Calculated properties

A neutral Hf-on-Cu antisite defect in MgHfCuZn (F-43m) (relative to the pure elements, supercell of 32 atoms) was studied in DFT-r2SCAN, where its energy of formation equals 1.97 eV. Within DFT-HSE06, a neutral missing Zr atom (site 1 of 3) in Zr3Nb4N7 (Cm) (relative to the pure elements, supercell of 42 atoms) (remark: doubtful: it includes the strain energy of another functional's geometry) is found to have an energy of formation of 2.37 eV. Within DFT-r2SCAN, a neutral missing Hg atom in Cd2HgZnSe4 (Amm2) (relative to the pure elements, supercell of 32 atoms) is found to have an energy of formation of 2.39 eV. Within DFT-HSE06, a neutral missing Ni atom (site 4 of 4) in Ir3PtNi4Si8 (Pm) (relative to the pure elements, supercell of 32 atoms) (remark: doubtful: it includes the strain energy of another functional's geometry) is found to have an energy of formation of 2.25 eV.